Simulation summary

At the SevenNet-0 (machine-learned potential) level, the lithium calcium gallium nitride LiCa4Ga3N6 (space group Im-3m, cubic) shows a Voigt–Reuss–Hill shear modulus of 15.25 GPa, a Young's modulus E in the Hill approximation of 41.09 GPa, a second-order elastic constant C11 of 89.86 GPa, a second-order elastic constant C12 of 22.25 GPa, a second-order elastic constant C44 of 8.36 GPa and a νH of 0.347.

At the PET-OMat-S (machine-learned potential) level, YZrIn (space group P63/mmc) shows a Voigt–Reuss–Hill shear modulus of 29.43 GPa, a Young's modulus E in the Hill approximation of 77.05 GPa, a second-order elastic constant C11 of 106.9 GPa, a second-order elastic constant C12 of 62.98 GPa, a second-order elastic constant C13 of 36.98 GPa and a second-order elastic constant C33 of 117.8 GPa.

According to r²SCAN+D3(BJ), HfMoS3Te (space group P3m1, trigonal) (at p = 1 GPa) has a V/N of 20.8 Å³/atom.

According to HSE06 hybrid DFT, CdZnSi2SbP3 (space group P1) (at 8 GPa) has a calculated minimum direct band gap of 1.445 eV.

According to DFT-LDA, CdSn3TeSSe2 (space group Amm2, orthorhombic) has an electronic DOS in a window of about ±0.2 eV centered on the Fermi energy of 0.104 states/eV per atom.

At the vdW-DF3-opt2 level, MgLaAg2Al (space group I-4m2) shows a calculated energy gap of 0.00 eV.

At the DFT (PBEsol) level, Mg6IrRh2Cu3 (space group C2/m) (at 3 GPa) shows an electronic DOS in a window of about ±0.4 eV centered on the Fermi energy of 0.329 states/eV per atom.

At the r2SCAN meta-GGA level, the barium zirconium tin oxide Ba2ZrSnO6 (space group P4/mmm, tetragonal) shows a V/N of 14.5 Å³/atom.

According to DD-r²SCANH, MgBeSn2P2As2 (space group P1, triclinic) ((001) in-plane biaxial strain of +3%, no out-of-plane cell relaxation) has a calculated energy gap of 1.41 eV.

At the r2SCAN meta-GGA level, the V-W compound VW3 (space group P4/mmm, tetragonal) shows a V/N of 15.2 Å³/atom.

According to DFT (PBEsol), the indium gallium titanium antimonide InGa3TiSb5 (space group R3m, rhombohedral) (fixed InGa3AlSb5 cell) has an electronic DOS in a window of about ±0.2 eV centered on the Fermi energy of 0.417 states/eV per atom, a spin polarisation near the Fermi level of 85.09 % and a highest spin magnetic moment among all atomic sites of 0.791 μ_B.

At the DFT-LDA level, MgCd4S2Se3 (space group R3m, rhombohedral) (under uniaxial strain of -3% in the [0001] direction) shows a V/N of 25.6 Å³/atom.

According to SevenNet-0 (machine-learned potential), MgSiF6 (space group R-3) has a V/N of 11.9 Å³/atom.

According to BEEF-vdW, the lithium strontium antimonide Li4SrSb2 (space group R-3m, rhombohedral) has a hole conductivity effective mass (directional harmonic mean) of 0.306 mₑ.

At the r²SCAN+rVV10 level, the magnesium chromium fluoride MgCrF6 (space group R-3, rhombohedral) shows a ΔEf of -3.20 eV/atom.

According to DFT-LDA, the Al-W compound Al2W5 (space group R-3m, rhombohedral) has an electronic DOS in a window of about ±0.2 eV centered on the Fermi energy of 0.746 states/eV per atom.

According to HSE06 hybrid DFT, Ti2IrAl3 (space group R-3m) has a B0 of 163 GPa.

According to r2SCAN meta-GGA, the barium strontium calcium sulfide BaSr2CaS4 (space group Cmmm, orthorhombic) has a calculated energy gap of 2.66 eV.

According to DFT (PBEsol), LaNbS4 (space group P2/c) (remark: without LO-TO splitting) has a highest-frequency Γ mode without LO–TO splitting of 416 1/cm.

According to HSE06 hybrid DFT, SnSi3Ge6 (space group Cm, monoclinic) (at p = 8 GPa) has a d_max from Si to its first coordination shell of 2.513 Å and a relative volume change of -8.378 %.

At the HSE06 hybrid DFT level, HgZnO2 (space group C222) shows a calculated minimum direct band gap of 0.286 eV.

At the r2SCAN meta-GGA level, CdHg2Zn2Se5 (space group R3m) (on the lattice of CdHg2Zn2S5) (remark: without LO-TO splitting) shows a highest-frequency Γ mode without LO–TO splitting of 270 1/cm.

At the r2SCAN meta-GGA level, the silver indium tin sulfide AgInSnS4 (space group I-4, tetragonal) shows a hole conductivity effective mass (directional harmonic mean) of 0.715 mₑ.

According to r2SCAN meta-GGA, the Hf-Mn-Co-Rh compound HfMnCoRh (space group F-43m, cubic) (remark: without LO-TO splitting) has a highest-frequency Γ mode without LO–TO splitting of 210 1/cm.